First-principles data

copper iron selenide (P3m1, no. 156); LDA (remark: doubtful: it includes the strain energy of another functional's geometry); E_form: 0.03 eV atom⁻¹
PZT 50/50 (P4mm, no. 99); GGA-PBEsol; E_form: -2.46 eV atom⁻¹
RuWO5 (I4mm, no. 107); LDA (remark: doubtful: it includes the strain energy of another functional's geometry); E_form: -1.60 eV atom⁻¹
ZrTi3Si8 (C222); rSCAN (remark: doubtful: it includes the strain energy of another functional's geometry); E_form: -0.50 eV atom⁻¹
AlB3N2As2 (R3m, no. 160); GGA-PBEsol; E_form: -0.26 eV atom⁻¹
GaGe (I-4m2, no. 119); PBEsol+SOC; E_form: 0.10 eV atom⁻¹
Sn4SSe2Te (Pm, no. 6); optB88-vdW; E_form: -0.45 eV atom⁻¹
TiCoIr (Imma, no. 74); GGA-PBEsol; E_form: -0.45 eV atom⁻¹
Ga3NPAs (P3m1, no. 156); GGA-PBEsol; E_form: -0.18 eV atom⁻¹
K3NbO8 (I-42m, no. 121); LDA (remark: doubtful: it includes the strain energy of another functional's geometry); E_form: -1.68 eV atom⁻¹
RuCo4Si10 (I4/mmm, no. 139); PET-OMat-S (machine-learned potential); E_form: -0.41 eV atom⁻¹
beta-germanium telluride; PET-OMAD-S (machine-learned potential); E_form: -0.10 eV atom⁻¹; vs measured: GeTe (R3m): formation enthalpy = -32.64 kJ/mol (298 K)